Crystal; Symmetry; Theory; Largest atomic moment [μB]; Magnetisation [T]; Size of the spin polarisation at Fermi level [%]; Lead of parallel spins over the best other order [meV per magnetic atom]; experiment
Mn6RhPt; P4/mmm; r2SCAN; 3.92; 0.73; 43; -249; Mn3Rh0.5Pt0.5 (alloy): ordered moment 3.5 μB (for Mn, 77 K, neutron diffraction)